formula, symmetry, system, theory, result
Cu2SiSeS2, Cmc21, -, HSE06+D3, volume 18.1 Å³/atom
BiAl2Pd3Ir, P4/nmm, -, GGA-PBEsol, formation energy -0.68 eV/atom
anti-Ruddlesden-Popper Ca4P2O, -, -, r²SCAN, shear modulus 49 GPa; Young's modulus 117 GPa
Mg12Sc3Si, P21/m, -, r²SCAN, shear modulus 24 GPa; Young's modulus 61 GPa
Mo6C5, P63/mmc, -, r²SCAN, shear modulus 167 GPa; Young's modulus 429 GPa
La4Si4O13, P-1, (100) surface, r²SCAN, surface energy 0.76 J/m2
Sr9O8S, P-3m1, -, r²SCAN, calculated band gap 2.35 eV
ZnCuNi6N2, Pm-3m, (100) surface plane, r²SCAN, surface energy 1.61 J/m2
Al25Cu6Co21Ge2, Pmmm, -, r²SCAN, bulk modulus 169 GPa
Nb2CaSe4, Pbcm, -, r²SCAN+rVV10, volume 22.5 Å³/atom
Pb3Se2S, Cmcm, -, r²SCAN+rVV10, formation energy -0.64 eV/atom
Ru3Si, P4/mmm, (001) surface, r²SCAN, surface energy 2.52 J/m2